DFT results

Crystal	Method	Remark	Result
Hf0.62Al0.22Si0.08Zr0.08O1.89 glass	r2SCAN+rVV10	a learned potential made the glass	mean Z*_Al 3.00 e; mean Z*_Hf 4.86 e; mean Z*_O -2.30 e; mean Z*_Si 3.56 e; mean Z*_Zr 5.01 e
Si0.68Ba0.16Al0.1P0.06O1.82 glass	r2SCAN+rVV10	a learned potential made the glass; this method failed its lab check; its conductivities tend to be low	harmonic (Allen-Feldman) thermal conductivity at 100 K 0.372 W/(m·K); harmonic (Allen-Feldman) thermal conductivity at 150 K 0.506 W/(m·K); harmonic (Allen-Feldman) thermal conductivity at 200 K 0.601 W/(m·K); harmonic (Allen-Feldman) thermal conductivity at 250 K 0.670 W/(m·K); harmonic (Allen-Feldman) thermal conductivity at 400 K 0.796 W/(m·K); harmonic (Allen-Feldman) thermal conductivity at 500 K 0.842 W/(m·K)
silicon-nitrogen-hydrogen glass (80 at.% Si, 11 at.% N and 9 at.% H, 2.501 g/cm3)	r2SCAN with HSE06's shift	a learned potential made the glass; this method failed a lab check: refractive index	index of refraction at 633 nm 3.654
Se0.67Ga0.24Sb0.09 glass	r2SCAN+rVV10	a learned potential made the glass	mass density (ρ) 4.79 g/cc